Calculated properties

- aluminum–barium neutral-atom pair in isolation, lowest-lying state found, measured from the free-atom dissociation limit: scalar-relativistic Hartree-Fock (remark: not checked against measurements) interaction potential at an internuclear distance of 2 Å 5.726 eV, interaction potential at an internuclear distance of 2.2 Å 2.950 eV, interaction potential at an internuclear distance of 2.4 Å 1.335 eV, interaction potential at an internuclear distance of 2.6 Å 0.400 eV
- boron–silver neutral-atom pair in isolation, lowest-lying state found, measured from the free-atom dissociation limit: scalar-relativistic LDA (remark: not checked against measurements) interaction potential at an internuclear distance of 1.5 Å -0.143 eV, interaction potential at an internuclear distance of 1.6 Å -1.479 eV, interaction potential at an internuclear distance of 1.8 Å -2.721 eV
- lithium–lead neutral-atom pair in isolation, lowest-lying state found, measured from the free-atom dissociation limit: scalar-relativistic MP2 (remark: not checked against measurements) interaction potential at an internuclear distance of 0.125 Å 10060.1 eV, interaction potential at an internuclear distance of 0.15 Å 7135.3 eV, interaction potential at an internuclear distance of 0.2 Å 3971.3 eV, interaction potential at an internuclear distance of 0.25 Å 2464.2 eV, interaction potential at an internuclear distance of 0.3 Å 1637.2 eV, interaction potential at an internuclear distance of 0.35 Å 1127.8 eV
- phosphorus–tungsten neutral-atom pair in isolation, lowest-lying state found, measured from the free-atom dissociation limit: scalar-relativistic ωB97M-V (remark: not checked against measurements; lacks spin-orbit coupling, which matters here) interaction potential at an internuclear distance of 1.5 Å 9.674 eV, interaction potential at an internuclear distance of 1.6 Å 4.002 eV, interaction potential at an internuclear distance of 1.8 Å -1.803 eV, interaction potential at an internuclear distance of 2 Å -3.640 eV
- titanium–arsenic neutral-atom pair in isolation, lowest-lying state found, measured from the free-atom dissociation limit: scalar-relativistic ωB97M-V (remark: not checked against measurements) interaction potential at an internuclear distance of 0.6 Å 687.3 eV, interaction potential at an internuclear distance of 0.7 Å 415.2 eV, interaction potential at an internuclear distance of 0.8 Å 264.1 eV, interaction potential at an internuclear distance of 0.9 Å 169.8 eV, interaction potential at an internuclear distance of 1 Å 108.9 eV, interaction potential at an internuclear distance of 1.1 Å 69.28 eV
- iron–thallium neutral-atom pair in isolation, lowest-lying state found, measured from the free-atom dissociation limit: scalar-relativistic Hartree-Fock (remark: not checked against measurements) interaction potential at an internuclear distance of 0.35 Å 7563.1 eV, interaction potential at an internuclear distance of 0.4 Å 5151.0 eV, interaction potential at an internuclear distance of 0.45 Å 3636.7 eV, interaction potential at an internuclear distance of 0.5 Å 2634.5 eV, interaction potential at an internuclear distance of 0.6 Å 1419.9 eV, interaction potential at an internuclear distance of 0.7 Å 790.9 eV
- an isolated pair of neutral Os and Pt atoms, lowest electronic state found, relative to the separate atoms: scalar-relativistic ωB97M-V (remark: not checked against measurements; lacks spin-orbit coupling, which matters here) interaction potential at an internuclear distance of 1.1 Å 189.1 eV, interaction potential at an internuclear distance of 1.2 Å 115.3 eV, interaction potential at an internuclear distance of 1.3 Å 69.82 eV, interaction potential at an internuclear distance of 1.4 Å 41.80 eV, interaction potential at an internuclear distance of 1.5 Å 24.56 eV, interaction potential at an internuclear distance of 1.6 Å 13.99 eV
- potassium–arsenic neutral-atom pair in isolation, lowest-lying state found, measured from the free-atom dissociation limit: scalar-relativistic MP2 (remark: not checked against measurements) interaction potential at an internuclear distance of 1.5 Å 15.16 eV, interaction potential at an internuclear distance of 1.6 Å 10.52 eV, interaction potential at an internuclear distance of 1.8 Å 5.302 eV, interaction potential at an internuclear distance of 2 Å 2.823 eV, interaction potential at an internuclear distance of 2.2 Å 1.308 eV, interaction potential at an internuclear distance of 2.4 Å 0.184 eV
- an isolated pair of neutral Cr and Fe atoms, lowest electronic state found, relative to the separate atoms: scalar-relativistic LDA (remark: not checked against measurements) interaction potential at an internuclear distance of 1.1 Å 24.56 eV, interaction potential at an internuclear distance of 1.2 Å 10.82 eV, interaction potential at an internuclear distance of 1.3 Å 3.320 eV, interaction potential at an internuclear distance of 1.4 Å -0.492 eV, interaction potential at an internuclear distance of 1.5 Å -2.201 eV, interaction potential at an internuclear distance of 1.6 Å -2.766 eV
- oxygen–rhodium neutral-atom pair in isolation, lowest-lying state found, measured from the free-atom dissociation limit: scalar-relativistic r2SCAN (remark: not checked against measurements) interaction potential at an internuclear distance of 1 Å 36.93 eV, interaction potential at an internuclear distance of 1.1 Å 19.50 eV, interaction potential at an internuclear distance of 1.2 Å 8.726 eV, interaction potential at an internuclear distance of 1.3 Å 2.211 eV, interaction potential at an internuclear distance of 1.4 Å -1.536 eV, interaction potential at an internuclear distance of 1.5 Å -3.501 eV
- an isolated pair of neutral O and Lu atoms, lowest electronic state found, relative to the separate atoms: scalar-relativistic MP2 (remark: not checked against measurements) interaction potential at an internuclear distance of 1.1 Å 21.91 eV, interaction potential at an internuclear distance of 1.2 Å 10.08 eV, interaction potential at an internuclear distance of 1.3 Å 2.549 eV, interaction potential at an internuclear distance of 1.4 Å -2.236 eV, interaction potential at an internuclear distance of 1.5 Å -5.136 eV
- vanadium–antimony neutral-atom pair in isolation, lowest-lying state found, measured from the free-atom dissociation limit: scalar-relativistic MP2 (remark: not checked against measurements) interaction potential at an internuclear distance of 1.2 Å 72.17 eV, interaction potential at an internuclear distance of 1.3 Å 47.16 eV, interaction potential at an internuclear distance of 1.4 Å 31.02 eV, interaction potential at an internuclear distance of 1.5 Å 19.93 eV, interaction potential at an internuclear distance of 1.6 Å 12.64 eV, interaction potential at an internuclear distance of 1.8 Å 4.572 eV
- neon–technetium neutral-atom pair in isolation, lowest-lying state found, measured from the free-atom dissociation limit: scalar-relativistic r2SCAN (remark: not checked against measurements; r2SCAN's free Tc atom has a configuration that isn't the lowest in CCSD(T)) interaction potential at an internuclear distance of 0.8 Å 163.0 eV, interaction potential at an internuclear distance of 0.9 Å 104.4 eV, interaction potential at an internuclear distance of 1 Å 68.77 eV, interaction potential at an internuclear distance of 1.1 Å 45.78 eV, interaction potential at an internuclear distance of 1.2 Å 30.01 eV, interaction potential at an internuclear distance of 1.3 Å 19.48 eV
- magnesium–phosphorus neutral-atom pair in isolation, lowest-lying state found, measured from the free-atom dissociation limit: scalar-relativistic Hartree-Fock (remark: not checked against measurements) interaction potential at an internuclear distance of 0.125 Å 9291.5 eV, interaction potential at an internuclear distance of 0.15 Å 6851.4 eV, interaction potential at an internuclear distance of 0.2 Å 4035.6 eV, interaction potential at an internuclear distance of 0.25 Å 2540.0 eV, interaction potential at an internuclear distance of 0.3 Å 1692.2 eV, interaction potential at an internuclear distance of 0.35 Å 1188.6 eV
- ruthenium–rhodium neutral-atom pair in isolation, lowest-lying state found, measured from the free-atom dissociation limit: scalar-relativistic CCSD(T) (remark: not checked against measurements) interaction potential at an internuclear distance of 0.4 Å 5478.7 eV, interaction potential at an internuclear distance of 0.45 Å 3880.1 eV, interaction potential at an internuclear distance of 0.5 Å 2842.9 eV, interaction potential at an internuclear distance of 0.6 Å 1622.5 eV, interaction potential at an internuclear distance of 0.7 Å 947.8 eV, interaction potential at an internuclear distance of 0.8 Å 545.3 eV
- lithium–titanium neutral-atom pair in isolation, lowest-lying state found, measured from the free-atom dissociation limit: scalar-relativistic PBE0 (remark: not checked against measurements) interaction potential at an internuclear distance of 0.7 Å 72.57 eV, interaction potential at an internuclear distance of 0.8 Å 46.57 eV, interaction potential at an internuclear distance of 0.9 Å 29.62 eV, interaction potential at an internuclear distance of 1 Å 18.84 eV, interaction potential at an internuclear distance of 1.1 Å 12.16 eV, interaction potential at an internuclear distance of 1.2 Å 8.084 eV
- krypton–gold neutral-atom pair in isolation, lowest-lying state found, measured from the free-atom dissociation limit: scalar-relativistic CCSD(T) (remark: not checked against measurements) interaction potential at an internuclear distance of 3 Å 0.043 eV
- an isolated pair of neutral Y and Pb atoms, lowest electronic state found, relative to the separate atoms: scalar-relativistic MP2 (remark: not checked against measurements; lacks spin-orbit coupling, which matters here) interaction potential at an internuclear distance of 1.1 Å 188.8 eV, interaction potential at an internuclear distance of 1.2 Å 126.6 eV, interaction potential at an internuclear distance of 1.3 Å 86.18 eV, interaction potential at an internuclear distance of 1.4 Å 59.12 eV, interaction potential at an internuclear distance of 1.5 Å 40.32 eV, interaction potential at an internuclear distance of 1.6 Å 27.31 eV
- beryllium–lanthanum neutral-atom pair in isolation, lowest-lying state found, measured from the free-atom dissociation limit: scalar-relativistic Hartree-Fock (remark: not checked against measurements) interaction potential at an internuclear distance of 0.125 Å 10293.1 eV, interaction potential at an internuclear distance of 0.15 Å 7510.9 eV, interaction potential at an internuclear distance of 0.2 Å 4376.5 eV, interaction potential at an internuclear distance of 0.25 Å 2726.2 eV, interaction potential at an internuclear distance of 0.3 Å 1800.1 eV, interaction potential at an internuclear distance of 0.35 Å 1255.2 eV
- an isolated pair of neutral N and W atoms, lowest electronic state found, relative to the separate atoms: scalar-relativistic ωB97M-V (remark: not checked against measurements) interaction potential at an internuclear distance of 0.2 Å 8166.0 eV, interaction potential at an internuclear distance of 0.25 Å 4985.8 eV, interaction potential at an internuclear distance of 0.3 Å 3245.1 eV, interaction potential at an internuclear distance of 0.35 Å 2177.5 eV, interaction potential at an internuclear distance of 0.4 Å 1499.5 eV, interaction potential at an internuclear distance of 0.45 Å 1062.4 eV
- lithium–oxygen neutral-atom pair in isolation, lowest-lying state found, measured from the free-atom dissociation limit: scalar-relativistic r2SCAN (remark: not checked against measurements) interaction potential at an internuclear distance of 0.25 Å 396.6 eV, interaction potential at an internuclear distance of 0.3 Å 259.5 eV, interaction potential at an internuclear distance of 0.35 Å 175.7 eV, interaction potential at an internuclear distance of 0.4 Å 122.8 eV, interaction potential at an internuclear distance of 0.45 Å 88.65 eV, interaction potential at an internuclear distance of 0.5 Å 66.07 eV
- cobalt–germanium neutral-atom pair in isolation, lowest-lying state found, measured from the free-atom dissociation limit: scalar-relativistic LDA (remark: not checked against measurements) interaction potential at an internuclear distance of 0.6 Å 736.4 eV, interaction potential at an internuclear distance of 0.7 Å 434.0 eV, interaction potential at an internuclear distance of 0.8 Å 258.8 eV, interaction potential at an internuclear distance of 0.9 Å 154.7 eV, interaction potential at an internuclear distance of 1 Å 92.33 eV, interaction potential at an internuclear distance of 1.1 Å 54.18 eV
- phosphorus–bismuth neutral-atom pair in isolation, lowest-lying state found, measured from the free-atom dissociation limit: scalar-relativistic r2SCAN (remark: not checked against measurements) interaction potential at an internuclear distance of 0.3 Å 7385.8 eV, interaction potential at an internuclear distance of 0.35 Å 5000.5 eV, interaction potential at an internuclear distance of 0.4 Å 3495.1 eV, interaction potential at an internuclear distance of 0.45 Å 2497.6 eV, interaction potential at an internuclear distance of 0.5 Å 1827.4 eV, interaction potential at an internuclear distance of 0.6 Å 1044.8 eV
- sodium–manganese neutral-atom pair in isolation, lowest-lying state found, measured from the free-atom dissociation limit: scalar-relativistic ωB97M-V (remark: not checked against measurements) interaction potential at an internuclear distance of 0.15 Å 9541.0 eV, interaction potential at an internuclear distance of 0.2 Å 5431.3 eV, interaction potential at an internuclear distance of 0.25 Å 3406.8 eV, interaction potential at an internuclear distance of 0.3 Å 2306.9 eV, interaction potential at an internuclear distance of 0.35 Å 1598.0 eV, interaction potential at an internuclear distance of 0.4 Å 1102.4 eV
- neon–palladium neutral-atom pair in isolation, lowest-lying state found, measured from the free-atom dissociation limit: scalar-relativistic ωB97M-V (remark: not checked against measurements) interaction potential at an internuclear distance of 0.2 Å 8580.3 eV, interaction potential at an internuclear distance of 0.25 Å 5283.0 eV, interaction potential at an internuclear distance of 0.3 Å 3445.4 eV, interaction potential at an internuclear distance of 0.35 Å 2371.4 eV, interaction potential at an internuclear distance of 0.4 Å 1702.7 eV, interaction potential at an internuclear distance of 0.45 Å 1243.8 eV
- bromine–molybdenum neutral-atom pair in isolation, lowest-lying state found, measured from the free-atom dissociation limit: scalar-relativistic Hartree-Fock (remark: not checked against measurements) interaction potential at an internuclear distance of 0.7 Å 707.5 eV, interaction potential at an internuclear distance of 0.8 Å 443.1 eV, interaction potential at an internuclear distance of 0.9 Å 286.7 eV, interaction potential at an internuclear distance of 1 Å 188.0 eV, interaction potential at an internuclear distance of 1.1 Å 125.2 eV, interaction potential at an internuclear distance of 1.2 Å 83.46 eV
- barium–mercury neutral-atom pair in isolation, lowest-lying state found, measured from the free-atom dissociation limit: scalar-relativistic Hartree-Fock (remark: not checked against measurements) interaction potential at an internuclear distance of 1.5 Å 50.11 eV, interaction potential at an internuclear distance of 1.6 Å 35.34 eV, interaction potential at an internuclear distance of 1.8 Å 18.49 eV, interaction potential at an internuclear distance of 2 Å 10.33 eV, interaction potential at an internuclear distance of 2.2 Å 5.964 eV, interaction potential at an internuclear distance of 2.4 Å 3.462 eV
- krypton–rhenium neutral-atom pair in isolation, lowest-lying state found, measured from the free-atom dissociation limit: scalar-relativistic ωB97M-V (remark: not checked against measurements) interaction potential at an internuclear distance of 0.35 Å 9189.7 eV, interaction potential at an internuclear distance of 0.4 Å 6302.6 eV, interaction potential at an internuclear distance of 0.45 Å 4449.5 eV, interaction potential at an internuclear distance of 0.5 Å 3178.3 eV, interaction potential at an internuclear distance of 0.6 Å 1666.2 eV, interaction potential at an internuclear distance of 0.7 Å 942.8 eV
- beryllium–molybdenum neutral-atom pair in isolation, lowest-lying state found, measured from the free-atom dissociation limit: scalar-relativistic ωB97M-V (remark: not checked against measurements) interaction potential at an internuclear distance of 0.8 Å 83.48 eV, interaction potential at an internuclear distance of 0.9 Å 51.25 eV, interaction potential at an internuclear distance of 1 Å 31.61 eV, interaction potential at an internuclear distance of 1.1 Å 19.91 eV, interaction potential at an internuclear distance of 1.2 Å 13.08 eV, interaction potential at an internuclear distance of 1.3 Å 8.943 eV
- lanthanum–tantalum neutral-atom pair in isolation, lowest-lying state found, measured from the free-atom dissociation limit: scalar-relativistic ωB97M-V (remark: not checked against measurements) interaction potential at an internuclear distance of 0.9 Å 484.0 eV, interaction potential at an internuclear distance of 1 Å 304.0 eV
- zirconium–iodine neutral-atom pair in isolation, lowest-lying state found, measured from the free-atom dissociation limit: scalar-relativistic MP2 (remark: not checked against measurements) interaction potential at an internuclear distance of 1.5 Å 39.26 eV, interaction potential at an internuclear distance of 1.6 Å 25.97 eV, interaction potential at an internuclear distance of 1.8 Å 9.718 eV
- phosphorus–krypton neutral-atom pair in isolation, lowest-lying state found, measured from the free-atom dissociation limit: scalar-relativistic CCSD(T) (remark: not checked against measurements) interaction potential at an internuclear distance of 0.2 Å 10138.0 eV, interaction potential at an internuclear distance of 0.25 Å 6262.2 eV, interaction potential at an internuclear distance of 0.3 Å 4069.7 eV, interaction potential at an internuclear distance of 0.35 Å 2786.0 eV, interaction potential at an internuclear distance of 0.4 Å 1998.9 eV, interaction potential at an internuclear distance of 0.45 Å 1485.6 eV